Computed values

compound; method; remark; result
dissociation of adsorbed Al(C₂H₅)₂F into adsorbed Al(C₂H₅)F and C₂H₅ on the Al-terminated NiAl(100) surface; rev-vdW-DF2; "this method missed its lab check; no saddle, as the path falls straight to the products; the top lies below the separated reactants or products"; "energy of the proposed path's top above the adsorbed reactant -0.03 eV; energy of the proposed path's top relative to the gas-phase reactant -2.15 eV"
dissociation of adsorbed SiHBr₂ into SiHBr* and Br* on Si-terminated t-WSi₂(112) (tetragonal); r2SCAN+rVV10//rev-vdW-DF2; "the same calculation in rev-vdW-DF2 missed its lab check; no saddle, as the path falls straight to the products"; energy of the proposed path's top above the adsorbed reactant 0.11 eV